Within RPBE ΔSCF on r2SCAN+rVV10 geometries, a surface Ru atom (bonded to 6 Al and 4 Ru, and to O of the adsorbate; 0.1 Å above the adsorbate-free surface's top heavy atom; one of 2 alike) beside reacted W(CO)6 (split into C4O4W (on Al and Ru) and 2 × CO (on Ru)) on clean RuAl(110) surface (1.00 nm⁻² coverage) (remark: its lab check passed, but had no case like this; other products may be lower) is found to have a core-level Ru 3d5/2 binding-energy shift (relative to the substrate's own line) of -0.01 eV.